HSEsol run on Re3Si4Te3 (space group Im-3m) finished: formation energy = -0.1 eV atom⁻¹
AMSET (r2SCAN's bands fitted to HSE06's, with spin-orbit coupling) run on CdSnO3 (space group Pnma), temperature: 300, bands: hse06, carriers: electrons, doping: 19 finished: AMSET electron drift mobility at T = 300 K = 129 cm²/(V s), electron drift mobility along the second-best axis at T = 300 K from AMSET = 129 cm²/(V s), relative contribution of polar optical phonons to electron scattering in the pure crystal at 300 K = 99 %, 1/τ_POP (electrons, pure crystal, 300 K) = 63.2 per ps, AMSET-calculated mobility at 300 K for an electron concentration of 10¹⁹ cm⁻³ = 177 cm²/(V s), σ (AMSET, ne = 10¹⁹ cm⁻³, T = 300 K) = 284 S/cm
r2SCAN+D4 run on rhombohedral CuLiS (space group R3̄m) finished: computed lowest direct bandgap = 1.01 eV
r2SCAN run on monoclinic Hf₅MgN₆ (space group C2/m) finished: net spin moment = 0.0 μ_B/atom